Computed values

Compound; Method; Remark; Energy relative to the P42/mnm phase [meV per atom]
zinc oxide; r2SCAN; doubtful: it includes the strain energy of another functional's geometry; -33.12